First-principles data

crystal  space group  case  functional  result
ordered Cd0.5Mg0.5S  P3m1  -  PBE  elastic constant C33 86.07 GPa; elastic constant C44 16.18 GPa
cesium sodium lanthanum chloride  P4/mmm  P4/mmm order with 33% unlike pairs  r2SCAN  ΔE relative to the Fm-3m configuration 61.16 meV/atom